Calculated properties

* wurtzite zinc telluride (space group P6_3mc), at a pressure of 3 GPa: DFT-PBEsol length of lattice vector a 4.203 Å, lattice constant c 6.932 Å, volumetric mass density 6.044 g/cm3, mean nearest-neighbour distance 2.582 Å, minimum distance from Zn to its nearest neighbors 2.582 Å, largest Zn–ligand distance in the first coordination shell 2.585 Å; vs experiment: ZnTe (F-43m) at ambient pressure: density = 5.6 g/cm³; ZnTe (hexagonal high-temperature form, P63mc) at ambient pressure: a = 4.31, c = 7.09 Å (high-temperature form, above 430 C)
* CaLi2O4Pb (space group I-42m): DFT (LDA) harmonic average of the effective mass of holes over crystal directions 3.211 m₀
* CaP2Zn2 (space group P-3m1), at a pressure of 10 GPa: DFT-PBEsol length of lattice vector a 3.863 Å, lattice constant c 6.443 Å, volumetric mass density 4.641 g/cm3, mean nearest-neighbour distance 2.428 Å, minimum distance from Ca to its nearest neighbors 2.774 Å, largest Ca–ligand distance in the first coordination shell 2.774 Å; vs experiment: CaP2Zn2 (CaAl2Si2 type, P-3m1) at ambient pressure: a = 4.038, c = 6.836 Å (X-ray diffraction)
* antifluorite dilithium selenide: DFT-PBEsol length of lattice vector a 5.946 Å, volumetric mass density 2.933 g/cm3, mean nearest-neighbour distance 2.575 Å, average nearest-neighbor distance around Se (CN = 8) 2.575 Å; vs experiment: a = 6.001 Å (anti-fluorite, 298 K), density = 2.91 g/cm³